Simulation summary

At the r2SCAN+rVV10 level, ZnEt2 adsorbed on fluorinated α-Al2O3(0001), with 15.3 bridging F per nm² (coverage 0.73 per nm², intact) shows a closest nonbonded contact between adsorbate Zn and surface F of 3.34 Å.